Simulation summary

copper in No. 225, In impurity on the (111) surface, In adatom at an fcc hollow site on the terrace, unreconstructed vicinal (557) surface, A-type steps, terrace width 12.4 Å, one In per 7.6 Å of step length | GGA-PBEsol | height above the unrelaxed terrace: 2.17 Å | shortest In-Cu distance: 2.66 Å
molybdenum in No. 229, Al impurity on the (110) surface, Al embedded in the topmost layer midway between steps, replacing one Mo, Al–Al spacing 8.1 Å parallel to the steps, which run along [1-11] between 11.5 Å terraces on non-reconstructed vicinal (5 4 -1) | GGA-PBEsol | height above the unrelaxed terrace: 0.10 Å | shortest Al-Mo distance: 2.75 Å
elemental ruthenium in No. 194, Sn impurity on the (0001) surface, close-packed A step (square-faceted riser), non-reconstructed (01-19) vicinal with terraces of mean width 10.5 Å bounded alternately by A and B steps, Sn dopant on an outermost-layer Ru site midway between steps, line density 1 per 8.1 Å of step | GGA-PBEsol | height above the unrelaxed terrace: 0.36 Å | shortest Sn-Ru distance: 2.80 Å
nickel in No. 225, Au impurity on the (111) surface, (557) vicinal, no reconstruction, ⟨110⟩/{100} steps, terrace width 12.0 Å, Au terrace adatom (hcp hollow), Au–Au separation 7.3 Å along the step direction | GGA-PBEsol | height above the unrelaxed terrace: 2.01 Å | shortest Au-Ni distance: 2.49 Å